Calculated properties

| formula | space group | functional | remark | result |
|---|---|---|---|---|
| Gd₃Bi₃Cd₂TeO₁₃ | #12 | DFT-r2SCAN | the magnetic order is undecided | largest atomic moment 6.87 μB; magnetisation 0.00 T; lead of parallel spins over the best other order -2 meV per magnetic atom |
| Fe₅Al₆(123) surface | #71 | DFT-r2SCAN | - | surface energy 1.7 J/m2 |
| Sr₃EuSn₁₂O₁₆ | #174 | DFT-r2SCAN | the magnetic order is undecided | largest atomic moment 6.79 μB; magnetisation 0.14 T; lead of parallel spins over the best other order 0.0 meV per magnetic atom |
| Os₄ZnAl₆Si | #4 | DFT-r2SCAN | - | bulk modulus 210 GPa |
| AgCr₂F₇ | #74 | DFT-r2SCAN | - | volume 14 Å³/atom |
| Cu₂InAlSe₃S | #1 | DFT-r2SCAN | - | electronic permittivity by r2SCAN 8.06 |
| FeIr₈ | #139 | DFT-r2SCAN | - | net moment 0.2 μB/atom |
| hexagonal diamond Si | #194 | HSE06 with spin-orbit coupling | - | excess of the least direct gap over the band gap by HSE06 with spin-orbit coupling 0.74 eV; narrowing of HSE06's band gap by spin-orbit coupling 0.02 eV |
| wurtzite-derived ZnSiN₂ | - | DFT-HSE06 | - | calculated band gap 4.9 eV |
| C₅₁S | #146 | DFT-HSE06 | - | energy of formation 0.3 eV/atom |
| CsAlF₄ | #88 | DFT-r2SCAN | - | net moment 0.0 μB/atom |
| Ta₃S₂ | #39 | DFT-r2SCAN | - | shear modulus 76 GPa; Young's modulus 191 GPa |